Computed values

Sr2Pd6AlSi [C2/m]
functional: r2SCAN
principal EFG component V_zz at the Sr site: 1.39 ×10²¹ V/m²
Sr-site field-gradient asymmetry parameter: 0.12
Sr quadrupolar coupling constant C_Q (absolute value): 10.3 MHz
highest nuclear quadrupole resonance frequency of strontium: 1.71 MHz
principal EFG component V_zz at the Al site: -4.89 ×10²¹ V/m²
Al-site field-gradient asymmetry parameter: 0.18

Sn2Sc6ON [Fm-3m]
functional: r2SCAN
number of electrons in occupied 2p states per O atom: 5.0
mean energy of the filled oxygen 2p states measured from the Fermi level: -7.08 eV
number of electrons in occupied 2p states per N atom: 4.2
mean energy of the filled nitrogen 2p states measured from the Fermi level: -4.98 eV